Formula	Space group	Method	Result
lammerite-β (Cu3(AsO4)2)	P21/c, monoclinic	r2SCAN+U	Cu 3d electron count per atom (filled states) 9.2; DOS-weighted average of E − E_VBM over occupied Cu 3d states -3.11 eV; As 4s electron count per atom (filled states) 0.5; DOS-weighted average of E − E_VBM over occupied As 4s states -8.99 eV; As 4p electron count per atom (filled states) 1.2; DOS-weighted average of E − E_VBM over occupied As 4p states -5.05 eV
Na2LiP3O9·4H2O	P-1, triclinic	r2SCAN	formation energy relative to the convex hull 26 meV atom⁻¹; atomisation energy per atom 4.38 eV atom⁻¹; theoretical density 2.11 g/cc
double perovskite Ca2FeWO6	P21/c, monoclinic	r2SCAN+U	DOS effective mass m_d* of the conduction band 2.3 mₑ; N_c at 300 K 8.6e+19 cm⁻³; energy separation to the next conduction band of the same spin 0.00 eV; effective mass of holes 8.2 mₑ; m_dh* 14 mₑ; 300 K effective density of valence-band states N_V 1.4e+21 cm⁻³
La3Rh4Si4	Immm	r2SCAN	elastic stiffness C11 199 GPa; elastic stiffness C12 97.3 GPa; elastic stiffness C13 106 GPa; elastic stiffness C22 175 GPa; elastic stiffness C23 84.4 GPa; elastic stiffness C33 204 GPa
Sr2Rh5Sn4	Fmmm	r2SCAN	DOS at the Fermi level 0.46 per eV per atom
Pa2ZnAl3	P63/mmc, hexagonal	r2SCAN	average Bader charge of Pa 0.62 e; average Bader charge of Zn -0.97 e; average Bader charge of Al -0.09 e
Y2Ir3CuGa4	P-4m2, tetragonal	r2SCAN	DOS at the Fermi level 0.53 per eV per atom
Na2LiNi3O6	P-1	r2SCAN+U	formation enthalpy -1.39 eV atom⁻¹
Y3Mg2Zn2	C2/m, monoclinic	r2SCAN	elastic stiffness C11 109 GPa; elastic stiffness C12 28.0 GPa; elastic stiffness C13 22.5 GPa; elastic stiffness C22 91.2 GPa; elastic stiffness C23 37.1 GPa; elastic stiffness C33 87.5 GPa
Sc3Co2Ni	P4/mmm, tetragonal	r2SCAN	CIELAB lightness L* 71; CIELAB a* (+ red, − green) 2; b* coordinate in CIELAB colour space -4; CIELAB chroma C* 4
Y8Si3AsTe3	R-3m	r2SCAN+rVV10	absorption cross section per unit volume of a small sphere in water from 400 to 700 nm 16 μm²/μm³; absorption cross section per unit volume of a small sphere in water from 700 to 1350 nm 6.1 μm²/μm³
C5H11Cl3GaN	P-1, triclinic	r2SCAN+rVV10	elastic stiffness C44 2.9 GPa; elastic stiffness C55 7.7 GPa; elastic stiffness C66 4.1 GPa; elastic stiffness C14 -0.3 GPa; elastic stiffness C15 0.2 GPa; elastic stiffness C16 -0.8 GPa
PrNdCl6	P-6, hexagonal	r2SCAN+rVV10 shifted to the HSE06 gap	RI (long-wavelength limit) 1.92; ε_∞ 3.69; refractive index n (λ = 589 nm) 1.96; birefringence Δn at long wavelengths 0.037; birefringence value (Δn) at λ = 589 nm 0.039; Abbe number 36
VFe3Si4	R3, rhombohedral	r2SCAN	Bader volume averaged over V sites 9.3 Å³; Bader volume averaged over Fe sites 11.3 Å³; Bader volume averaged over Si sites 12.4 Å³
Sr2BeP2	Cmc21, orthorhombic	r2SCAN	formation enthalpy -1.06 eV atom⁻¹
LaY2Ni4Ga2	C2/m, monoclinic	r2SCAN	elastic stiffness C44 55.3 GPa; elastic stiffness C55 28.6 GPa; elastic stiffness C66 28.2 GPa; elastic stiffness C15 -9.2 GPa; elastic stiffness C25 -4.8 GPa; elastic stiffness C35 16.5 GPa